{"compound": "low-density non-crystalline InGaZnO4 (mass density 5.53 g/cm³)", "system": "O atom (of those within 4 Å) whose 1s level changes most at interstitial H (charge -1)", "method": "r2SCAN", "remark": "such values missed their lab check; a learned potential made the glass; some sites include a lasting rearrangement of the glass; most sites probably have a lower form", "average absolute ¹⁷O quadrupole coupling constant C_Q for 31 sites [MHz]": 3.58, "lower end of the range of ¹⁷O C_Q magnitudes across 31 sites [MHz]": 0.56, "maximum absolute nuclear quadrupole coupling constant C_Q of oxygen-17 among 31 sites [MHz]": 5.94, "standard deviation (1σ) of the magnitude of the ¹⁷O quadrupolar coupling constant C_Q over 31 sites [MHz]": 1.35, "mean absolute nuclear quadrupole coupling constant C_Q of oxygen-17 across the 3 sites bonded to 1 gallium and 2 zinc neighbours [MHz]": 4.62, "mean absolute nuclear quadrupole coupling constant C_Q of oxygen-17 across the 4 sites bonded to 2 indium and 1 gallium neighbours [MHz]": 4.91}